- LiBa4Bi3O12 in No. 229: DFT-HSE06 calculated band gap 2.1 eV